Computed values

At the DFT-PBEsol level, MnSnSe3 (space group R3) (spins ferromagnetic) shows a density of states within about 0.2 eV of the Fermi energy of 0.410 states/eV per atom, a spin polarization near the Fermi level of 12.24 % and a largest atomic spin magnetic moment of 3.913 μ_B.
According to TPSS, CaCu5-type Ni5Y (biaxially strained by +3% in the (0001) plane) has a density of states within about 0.2 eV of the Fermi energy of 1.006 states/eV per atom, a spin polarization near the Fermi level of -30.13 % and a largest atomic spin magnetic moment of 0.361 μ_B.